Computed values

Formula	Symmetry	Case	Functional	Remark	Result
BaSbAs	P3m1	(11-20) surface, 9.6 Å film	r²SCAN	-	electronic density of states near the Fermi level (within about 0.2 eV) 0.453 states/eV per atom
double perovskite MnNiO6Sc2(010) surface	-	film 5.3 angstroms in thickness	GGA-PBEsol	not the ground state	largest local magnetic moment (spin contribution) 2.430 Bohr magnetons
monoclinic ordered InSe0.75S0.25	Pm, no. 6	nanosheet, thickness 1 layer	DFT-LDA	doubtful	ionization energy 6.17 eV
monoclinic AuIn8Pd15	Cm, no. 8	-	r²SCAN	-	length of lattice vector a 11.31 Å; lattice constant b 8.496 Å; c lattice constant 9.992 Å